Compound & Symmetry & System & Functional & Remark & Ionization energy [eV] \\
\hline
SnSiO$_{4}$ & - & thin (010)-oriented layer, ~10 Å slab cut parallel to the {110} planes of the tetragonal parent structure & DFT (PBEsol) & - & 7.06 \\
LaYO$_{3}$ & P3m1 & (11-20) facet, slab thickness = 7.6 Å & DFT (PBEsol) & - & 4.23 \\
SnS$_{2}$ & - & nanosheet & r2SCAN meta-GGA & - & 7.13 \\
PdPt2SeS5 & - & sheet & DFT (PBEsol) & doubtful & 6.26 \\
KSbSe$_{2}$ & P2/c & (001) facet, slab thickness = 18.8 Å & DFT (PBEsol) & - & 4.97 \\
Ge3SSeTe & P3m1 & (11-20) surface, 4.0 Å film & WC & - & 4.77 \\
NaSi$_{2}$N$_{3}$ & Cmc2$_{1}$ & (110) facet, slab thickness = 14.3 Å & DFT (PBEsol) & - & 4.46 \\
Ga$_{2}$PBi & R3m & (11-20) facet, slab thickness = 6.3 Å & AM05 & - & 4.40 \\
ScAlN$_{2}$ & I4$_{1}$/amd & (001) facet, slab thickness = 6.3 Å & DFT (PBEsol) & - & 3.85 \\
SrBiO$_{2}$I & Cmcm & (100) facet, slab thickness = 8.8 Å & DFT (PBE) & - & 5.43 \\
In$_{2}$Al$_{3}$As$_{4}$Sb & R3m & (11-20) facet, slab thickness = 6.4 Å & DFT (PBE) & - & 5.10 \\
hexagonal Gd$_{2}$O$_{3}$ & P-3m1 & (0001) facet, slab thickness = 17.5 Å & DFT (PBEsol) & - & 5.85 \\